Calculated properties

According to a collision-limit estimate on PBE0-D3(BJ), the gas-phase reaction Co(dmp)3 → Co(dmp)2 + dmp (dmp: 3-dimethylaminopropyl) (remark: not checked against measurements; a ground state's spin is unsure) has a log10 of an upper bound on the high-pressure rate constant in s⁻¹ at 200 °C of 11.1 and a log10 of an upper bound on the high-pressure rate constant in s⁻¹ at 300 °C of 13.1. At the a collision-limit estimate on CCSD(T)//PBE0-D3(BJ) level, the gas-phase reaction Ir(C5Me5)(CO)2 → Ir(CO)2 + C5Me5 (remark: not checked against measurements; spin-orbit coupling is treated only roughly) shows a log10 of an upper bound on the high-pressure rate constant in s⁻¹ at 200 °C of -24.1, a log10 of an upper bound on the high-pressure rate constant in s⁻¹ at 300 °C of -16.4 and a log10 of an upper bound on the high-pressure rate constant in s⁻¹ at 400 °C of -11.0. According to a collision-limit estimate on CCSD(T)//PBE0-D3(BJ), the gas-phase reaction RhCp(CO)(SMe2) → RhCp(CO) + Me2S (remark: not checked against measurements; a ground state's spin is unsure) has a log10 of an upper bound on the high-pressure rate constant in s⁻¹ at 200 °C of -0.6, a log10 of an upper bound on the high-pressure rate constant in s⁻¹ at 300 °C of 2.8 and a log10 of an upper bound on the high-pressure rate constant in s⁻¹ at 400 °C of 5.3. According to a collision-limit estimate on ωB97M(2)//PBE0-D3(BJ), the gas-phase reaction Pb(NEtMe)4 → Pb(NEtMe)3 + NEtMe (remark: not checked against measurements) has a log10 of an upper bound on the high-pressure rate constant in s⁻¹ at 200 °C of 7.6, a log10 of an upper bound on the high-pressure rate constant in s⁻¹ at 300 °C of 10.0 and a log10 of an upper bound on the high-pressure rate constant in s⁻¹ at 400 °C of 11.7. At the a collision-limit estimate on CCSD(T)//PBE0-D3(BJ) level, the gas-phase reaction Cu(nacnac)(CNMe) → Cu(nacnac) + CNMe (CNMe: methyl isocyanide, nacnac: N,N'-dimethyl-2,4-pentanediiminato) (remark: not checked against measurements) shows a log10 of an upper bound on the high-pressure rate constant in s⁻¹ at 200 °C of 1.8, a log10 of an upper bound on the high-pressure rate constant in s⁻¹ at 300 °C of 4.5 and a log10 of an upper bound on the high-pressure rate constant in s⁻¹ at 400 °C of 6.4. At the a collision-limit estimate on r2SCAN-D4//PBE0-D3(BJ) level, the gas-phase reaction [BH2F]2 → 2 BH2F (remark: not checked against measurements) shows a log10 of an upper bound on the high-pressure rate constant in s⁻¹ at 200 °C of 9.0, a log10 of an upper bound on the high-pressure rate constant in s⁻¹ at 300 °C of 10.6 and a log10 of an upper bound on the high-pressure rate constant in s⁻¹ at 400 °C of 11.7. At the a collision-limit estimate on r2SCAN-D4//PBE0-D3(BJ) level, the gas-phase reaction YCp2(OMe) → YCp2 + OMe (remark: not checked against measurements) shows a log10 of an upper bound on the high-pressure rate constant in s⁻¹ at 200 °C of -32.4, a log10 of an upper bound on the high-pressure rate constant in s⁻¹ at 300 °C of -23.6 and a log10 of an upper bound on the high-pressure rate constant in s⁻¹ at 400 °C of -17.4. At the a collision-limit estimate on r2SCAN-D4//PBE0-D3(BJ) level, the gas-phase reaction AlMe2Cl(AsH3) → AlMe2Cl + AsH3 (remark: not checked against measurements) shows a log10 of an upper bound on the high-pressure rate constant in s⁻¹ at 200 °C of 12.9. At the a collision-limit estimate on ωB97M-V//PBE0-D3(BJ) level, the gas-phase reaction BI → B + I (remark: not checked against measurements) shows a log10 of an upper bound on the high-pressure rate constant in s⁻¹ at 200 °C of -20.2, a log10 of an upper bound on the high-pressure rate constant in s⁻¹ at 300 °C of -14.0 and a log10 of an upper bound on the high-pressure rate constant in s⁻¹ at 400 °C of -9.6. At the a collision-limit estimate on PBE0-D3(BJ) level, the gas-phase reaction SiMeCl3 → SiCl3 + Me (remark: not checked against measurements) shows a log10 of an upper bound on the high-pressure rate constant in s⁻¹ at 200 °C of -23.2, a log10 of an upper bound on the high-pressure rate constant in s⁻¹ at 300 °C of -16.0 and a log10 of an upper bound on the high-pressure rate constant in s⁻¹ at 400 °C of -10.9. According to a collision-limit estimate on CCSD(T)//PBE0-D3(BJ), the gas-phase reaction CBr → C + Br (remark: not checked against measurements) has a log10 of an upper bound on the high-pressure rate constant in s⁻¹ at 200 °C of -20.4, a log10 of an upper bound on the high-pressure rate constant in s⁻¹ at 300 °C of -14.2 and a log10 of an upper bound on the high-pressure rate constant in s⁻¹ at 400 °C of -9.8. According to a collision-limit estimate on CCSD(T)//PBE0-D3(BJ), the gas-phase reaction WBr5 → WBr4 + Br (remark: not checked against measurements; spin-orbit coupling is treated only roughly) has a log10 of an upper bound on the high-pressure rate constant in s⁻¹ at 200 °C of -4.7, a log10 of an upper bound on the high-pressure rate constant in s⁻¹ at 300 °C of -1.1 and a log10 of an upper bound on the high-pressure rate constant in s⁻¹ at 400 °C of 1.5. According to a collision-limit estimate on CCSD(T)//PBE0-D3(BJ), the gas-phase reaction GeMe(NMe2)3 → Ge(NMe2)3 + Me (remark: not checked against measurements) has a log10 of an upper bound on the high-pressure rate constant in s⁻¹ at 200 °C of -17.2, a log10 of an upper bound on the high-pressure rate constant in s⁻¹ at 300 °C of -10.9 and a log10 of an upper bound on the high-pressure rate constant in s⁻¹ at 400 °C of -6.6. According to a collision-limit estimate on PBE0-D3(BJ), the gas-phase reaction Ir(hfac)(CO)2 → Ir(CO)2 + hfac (hfac: hexafluoroacetylacetonato) (remark: not checked against measurements; spin-orbit coupling is treated only roughly) has a log10 of an upper bound on the high-pressure rate constant in s⁻¹ at 200 °C of -28.8, a log10 of an upper bound on the high-pressure rate constant in s⁻¹ at 300 °C of -20.1 and a log10 of an upper bound on the high-pressure rate constant in s⁻¹ at 400 °C of -14.1. According to a collision-limit estimate on ωB97M(2)//PBE0-D3(BJ), the gas-phase reaction TeH(CF3) → TeH + CF3 (remark: not checked against measurements; spin-orbit coupling is treated only roughly) has a log10 of an upper bound on the high-pressure rate constant in s⁻¹ at 200 °C of -6.6, a log10 of an upper bound on the high-pressure rate constant in s⁻¹ at 300 °C of -2.5 and a log10 of an upper bound on the high-pressure rate constant in s⁻¹ at 400 °C of 0.4. According to a collision-limit estimate on PBE0-D3(BJ), the gas-phase reaction [Y(NCO)3]2 → 2 Y(NCO)3 (remark: not checked against measurements; the dimer is a loose pair) has a log10 of an upper bound on the high-pressure rate constant in s⁻¹ at 200 °C of -5.5, a log10 of an upper bound on the high-pressure rate constant in s⁻¹ at 300 °C of -1.3 and a log10 of an upper bound on the high-pressure rate constant in s⁻¹ at 400 °C of 1.7. At the a collision-limit estimate on ωB97M(2)//PBE0-D3(BJ) level, the gas-phase reaction WO2H2 → WO2H + H (remark: not checked against measurements) shows a log10 of an upper bound on the high-pressure rate constant in s⁻¹ at 200 °C of -20.4, a log10 of an upper bound on the high-pressure rate constant in s⁻¹ at 300 °C of -13.8 and a log10 of an upper bound on the high-pressure rate constant in s⁻¹ at 400 °C of -9.2. At the a collision-limit estimate on PBE0-D3(BJ) level, the gas-phase reaction AgMe → Ag + Me (remark: not checked against measurements) shows a log10 of an upper bound on the high-pressure rate constant in s⁻¹ at 200 °C of -3.2, a log10 of an upper bound on the high-pressure rate constant in s⁻¹ at 300 °C of 0.2 and a log10 of an upper bound on the high-pressure rate constant in s⁻¹ at 400 °C of 2.5. At the a collision-limit estimate on CCSD(T)//PBE0-D3(BJ) level, the gas-phase reaction TiF4(SMe2) → TiF4 + Me2S (remark: not checked against measurements) shows a log10 of an upper bound on the high-pressure rate constant in s⁻¹ at 200 °C of 11.4 and a log10 of an upper bound on the high-pressure rate constant in s⁻¹ at 300 °C of 12.5. According to a collision-limit estimate on ωB97M-V//PBE0-D3(BJ), the gas-phase reaction W(nPr)Cl5 → WCl5 + nPr (remark: not checked against measurements; spin-orbit coupling is treated only roughly; at the collision or kT/h limit) has a log10 of an upper bound on the high-pressure rate constant in s⁻¹ at 400 °C of 13.1. At the a collision-limit estimate on r2SCAN-D4//PBE0-D3(BJ) level, the gas-phase reaction [GaH2(vinyl)]2 → 2 GaH2(vinyl) (remark: not checked against measurements) shows a log10 of an upper bound on the high-pressure rate constant in s⁻¹ at 200 °C of 8.0, a log10 of an upper bound on the high-pressure rate constant in s⁻¹ at 300 °C of 10.0 and a log10 of an upper bound on the high-pressure rate constant in s⁻¹ at 400 °C of 11.4. At the a collision-limit estimate on ωB97M-V//PBE0-D3(BJ) level, the gas-phase reaction Zn(NEtMe)2 → Zn(NEtMe) + NEtMe (remark: not checked against measurements) shows a log10 of an upper bound on the high-pressure rate constant in s⁻¹ at 200 °C of -12.5, a log10 of an upper bound on the high-pressure rate constant in s⁻¹ at 300 °C of -6.7 and a log10 of an upper bound on the high-pressure rate constant in s⁻¹ at 400 °C of -2.7. At the a collision-limit estimate on ωB97M(2)//PBE0-D3(BJ) level, the gas-phase reaction FeI3 → FeI2 + I (remark: not checked against measurements) shows a log10 of an upper bound on the high-pressure rate constant in s⁻¹ at 200 °C of -0.1, a log10 of an upper bound on the high-pressure rate constant in s⁻¹ at 300 °C of 2.6 and a log10 of an upper bound on the high-pressure rate constant in s⁻¹ at 400 °C of 4.6. At the a collision-limit estimate on ωB97M(2)//PBE0-D3(BJ) level, the gas-phase reaction [InCl2(NH2)]2 → 2 InCl2(NH2) (remark: not checked against measurements) shows a log10 of an upper bound on the high-pressure rate constant in s⁻¹ at 200 °C of -6.0, a log10 of an upper bound on the high-pressure rate constant in s⁻¹ at 300 °C of -1.3 and a log10 of an upper bound on the high-pressure rate constant in s⁻¹ at 400 °C of 2.1.